Calculated properties

r²SCAN+rVV10 run on CaO2 in C2/c finished: heat of formation = -2.22 eV per atom; vs experiment: CaO2 (I4/mmm): formation enthalpy = -157.5 kcal/mol
r2SCAN run on Ca2BeN2 in I4/mmm finished: heat of formation = -1.15 eV per atom
r2SCAN run on Sc2ZrN3 in P63/mmc finished: modulus of rigidity = 164 GPa, E = 397 GPa
r2SCAN run on monoclinic Pt3InSn5 in C2/c, monoclinic, (100) slab finished: work function φ = 4.64 eV
HSE06 run on rhombohedral (H3O)NH4Ge2I6 in R3, rhombohedral finished: calculated direct gap Eg^dir = 1.77 eV
HSE06 run on trigonal La7Ti8Sb8AsO48 in P3, trigonal (remark: without LO-TO splitting) finished: maximum zone-center phonon frequency (no LO-TO splitting) = 738 1/cm
r²SCAN+U run on LiY7Ni7TiF40 in P1 finished: average volume per atom = 14.0 A^3/atom
r²SCAN+rVV10 run on cubic RhSbSe in P2_13, cubic finished: average volume per atom = 19.9 A^3/atom
derived from a search for surface states (r²SCAN+rVV10) run on orthorhombic MgHg2Se2S in Cmc2_1, orthorhombic finished: fraction of the bulk semilocal band gap retained at the surface = 100 %
r²SCAN+U ΔSCF run on tetragonal Sr3SiO5 in P4/ncc, tetragonal finished: Ce³⁺ Stokes shift = 0.46 eV
HSE06 run on cubic RbAgGeF6 in F-43m, cubic finished: net spin moment = 0.00 μB per atom
r²SCAN+U run on cubic Rb2LiVO4 in F-43m, cubic finished: net spin moment = 0.00 μB per atom
r2SCAN run on cubic Y2C3 in I-43d, cubic finished: density = 5.07 g/cm³, signed distance to the hull of all other phases (positive above) = 70 meV atom⁻¹, cohesive energy (E_coh) = 6.61 eV per atom, electronic DOS g(EF) = 0.24 per eV per atom; vs experiment: density = 5.09 g/cm³ (Pu2C3 type, X-ray density; prepared at 70 kbar, 1300 C, X-ray diffraction)
r²SCAN+rVV10 run on Nb3I6F in Cmce finished: net spin moment = 0.00 μB per atom
r²SCAN+rVV10 run on triclinic TlIn2Ga2O6(AsO4) in P-1, triclinic finished: net spin moment = 0.00 μB per atom
r²SCAN+rVV10 run on monoclinic Cs2PbSe2 in P2_1/c, monoclinic, (10-1) slab finished: surface formation energy = 0.25 J/m²
r2SCAN run on Sc5AsSe4 in Immm finished: density = 5.01 g/cm³, signed distance to the hull of all other phases (positive above) = 20 meV atom⁻¹, cohesive energy (E_coh) = 5.10 eV per atom, electronic DOS g(EF) = 0.54 per eV per atom
r²SCAN+rVV10 run on orthorhombic BaNbO3 in Cmcm, orthorhombic finished: net spin moment = 0.00 μB per atom
r2SCAN run on monoclinic MnFe3Al in P2_1/c, monoclinic finished: average volume per atom = 12.6 A^3/atom
r2SCAN run on hexagonal NaBaBi in P-62m, hexagonal finished: heat of formation = -0.97 eV per atom
r2SCAN run on rhombohedral Cu3WSbSe3 in R3m, rhombohedral, elements: metals (remark: another defect is cheaper) finished: E_form of the lowest-energy stoichiometric antisite pair = 2.74 eV
r2SCAN run on Zr4N5 in C2/m finished: density = 5.63 g/cm³, signed distance to the hull of all other phases (positive above) = 146 meV atom⁻¹, cohesive energy (E_coh) = 6.89 eV per atom, electronic DOS g(EF) = 0.12 per eV per atom
r2SCAN run on monoclinic Cs2BaSiO4 in C2/m, monoclinic finished: calculated direct gap Eg^dir = 4.14 eV
r2SCAN run on triclinic K12Pd3Pt(HSO3)4(SO3)4Cl8 in P1, triclinic finished: heat of formation = -1.61 eV per atom